formula & space group & case & functional & result \\
\hline
Al(TeO$_{3}$)F & P2$_{1}$/c & - & r2SCAN & strongest infrared line 631 cm-1; strongest infrared line's intensity 812 km/mol; total infrared intensity 4522 km/mol; highest polar longitudinal frequency 836 cm-1 \\
Zn$_{2}$TeSe & P$\bar{4}$m2 & T/K = 600 & r2SCAN+rVV10 & lattice thermal conductivity (a) 5.8 W/(m K); lattice thermal conductivity (b) 5.8 W/(m K); lattice thermal conductivity (c) 5.3 W/(m K) \\